## Sm3InS6 [Pnnm, orthorhombic], (010) facet, outermost layer a half layer of In, subsurface S, from the bulk band edges
r²SCAN results
remark: 4f levels left out
VBM depth below vacuum: 6.44 eV